First-principles data

transition-state theory on rev-vdW-DF2//r²SCAN+rVV10 predicts that the reaction Ru(EtCp)(dmpd) → C14H19Ru* + H* (by C-H scission; Ru(EtCp)(dmpd) = (2,4-dimethylpentadienyl)(ethylcyclopentadienyl)ruthenium) at a full inhibitor layer of aniline (bound by aniline → C6H6N* + ½ H2; 1.9 per nm²) on pristine Ru(0001) (supercell area 1.57 nm², p_gas = 10 Pa) (remark: not checked against measurements; assumes that the H is carried off; with estimated vibrations) has a log10 of the net rate per site in s⁻¹, ignoring competing reactions (150 °C) of 4.1, a log10 of the net rate per site in s⁻¹, ignoring competing reactions (250 °C) of 3.8 and a log10 of the net rate per site in s⁻¹, ignoring competing reactions (350 °C) of 3.2.

transition-state theory on HSE06-D3(BJ)//r²SCAN+rVV10 gives the reaction [C2H4S2]H* + HfCl4 → [C2H4S2]HfCl3* + HCl at a full inhibitor layer of 1,2-ethanedithiol (bound by ethanedithiol + NH2* → C2H5S2* + NH3; 3.4 per nm²) on a-Si3N4 surface bearing 4.3 NH2 groups and 4.3 NH groups per nm² (supercell area 1.16 nm², p_gas = 10 Pa) (remark: not checked against measurements; its edge-sharing tetrahedra may be unusually reactive; one patch of a glass that a learned potential made; the reference layer relaxed to a lower form; the slab has a lower form; with estimated vibrations) a log10 of the net rate per site in s⁻¹, ignoring competing reactions (150 °C) of 0.4, a log10 of the net rate per site in s⁻¹, ignoring competing reactions (250 °C) of 1.5 and a log10 of the net rate per site in s⁻¹, ignoring competing reactions (350 °C) of 1.2.

transition-state theory on r²SCAN+rVV10 predicts that the reaction O-H* + Hf(NMe2)4 → O-Hf(NMe2)3* + HNMe2 (Hf(NMe2)4 = tetrakis(dimethylamido)hafnium) at a full inhibitor layer of pivalic acid (bound by tBuCOOH + OH* → C5H9O2* + H2O; 2.8 per nm²) on amorphous SiO2 with 4.1 OH per nm² (1.45 nm² cell, gas at 10 Pa) (remark: not checked against measurements; an unconfirmed saddle; one patch of a glass that a learned potential made; the slab has a lower form; with estimated vibrations) has a log10 of the net rate per site in s⁻¹, ignoring competing reactions (150 °C) of -5.6, a log10 of the net rate per site in s⁻¹, ignoring competing reactions (250 °C) of -6.0 and a log10 of the net rate per site in s⁻¹, ignoring competing reactions (350 °C) of -6.2.